DFT results

compound, case, method, max. Cl restoring force [eV/Å], height of the Cl atom above its initial position when the force peaks [angstrom], emission angle with respect to the normal at the moment the chlorine escapes the surface [degrees], "E_kin,∥(Cl) on clearing the surface [eV]", kinetic energy in the slab upon escape of the chlorine atom [eV], maximum atomic displacement in the slab as the Cl atom clears the surface [angstrom]
Si0.5Ge0.5(100)-(2 × 1) with singly H-capped dimer atoms and 4.9 × 10¹⁴ cm⁻² of H replaced by Cl, "recoil ejection of Cl from the surface, T = 0 K, cell area A = 1.22 nm², E_recoil = 3.997 eV, outward and ⊥ surface, outermost Cl bound to 1 surface Ge, single trajectory", r2SCAN molecular dynamics, 2.27, 0.58, 18, 0.05, 0.14, 0.38